Within transition-state theory on RPBE with r²SCAN+rVV10's prefactor, the In monomer at an A step (square microfacet) on Cu(111) (remark: the same calculation in r2SCAN+rVV10 missed its lab check on barriers) is found to have a hop-over (roll-over) step-descent rate per path at 25 °C of 2.3e+08 s⁻¹, a hop-over (roll-over) step-descent rate per path at 100 °C of 1.2e+09 s⁻¹, a hop-over (roll-over) step-descent rate per path at 250 °C of 7.8e+09 s⁻¹ and a hop-over (roll-over) step-descent rate per path at 400 °C of 2.2e+10 s⁻¹.
Within transition-state theory on RPBE with r²SCAN+rVV10's prefactor, a single Mg adatom at an A step (with a square microfacet) of Au(111) (remark: the same calculation in r2SCAN+rVV10 missed its lab check on barriers; the adatom is metastable, as it's lower once it enters or rearranges the surface) is found to have a hop-over (roll-over) step-descent rate per path at 25 °C of 4.1e+07 s⁻¹, a hop-over (roll-over) step-descent rate per path at 100 °C of 4e+08 s⁻¹, a hop-over (roll-over) step-descent rate per path at 250 °C of 5.5e+09 s⁻¹ and a hop-over (roll-over) step-descent rate per path at 400 °C of 2.3e+10 s⁻¹.
Within transition-state theory on r²SCAN+rVV10, the Bi monomer at an A step (square microfacet) on Os(0001) (remark: this method missed its lab check on barriers) is found to have a hop-over (roll-over) step-descent rate per path at 25 °C of 2.2e+09 s⁻¹, a hop-over (roll-over) step-descent rate per path at 100 °C of 7.7e+09 s⁻¹ and a hop-over (roll-over) step-descent rate per path at 250 °C of 3.2e+10 s⁻¹.
Within transition-state theory on RPBE with r²SCAN+rVV10's prefactor, an isolated Bi adatom at the B-type step (triangular microfacet) on Ag(111) (remark: the same calculation in r2SCAN+rVV10 missed its lab check on barriers) is found to have a hop-over (roll-over) step-descent rate per path at 25 °C of 86 s⁻¹, a hop-over (roll-over) step-descent rate per path at 100 °C of 9200 s⁻¹, a hop-over (roll-over) step-descent rate per path at 250 °C of 1.9e+06 s⁻¹ and a hop-over (roll-over) step-descent rate per path at 400 °C of 3.6e+07 s⁻¹.